r²SCAN+rVV10 run on pristine (010) facet of Pnma NiSi (smallest lattice constant b), surface Ni atom (bonded to H and 5 Si, and to Si of the adsorbate; 0.2 Å above the adsorbate-free surface's top heavy atom) beside intact adsorbed SiH3(NMe2), coverage 0.89 per nm² (remark: the thin slab distorts; the surface is metastable, as it has a lower form) finished: Ni–H bond length = 1.59 angstrom, d_min(Ni–Si) = 2.36 angstrom, longest Ni–Si bond length = 2.61 angstrom, distance from surface Ni to the bonded Si atom of the adsorbate = 2.27 angstrom